## WMo$_{2}$Al in No. 40
EAM (force field) results
remark: without LO-TO splitting
maximum zone-center phonon frequency (no LO-TO splitting): 326 cm^-1

## ZrNiCuAl in No. 216, (001) biaxial strain, ε = +0.75%
EAM (force field) results
remark: without LO-TO splitting
maximum zone-center phonon frequency (no LO-TO splitting): 247 cm^-1

## Zn$_{2}$PN$_{3}$ in No. 36, (010) biaxial strain, ε = +1%
GGA-PBEsol results
remark: without LO-TO splitting
maximum zone-center phonon frequency (no LO-TO splitting): 959 cm^-1

## BaLaCuSe3 in Cmcm, on the lattice of BaYCuSe3
GGA-PBEsol results
remark: without LO-TO splitting
maximum zone-center phonon frequency (no LO-TO splitting): 233 cm^-1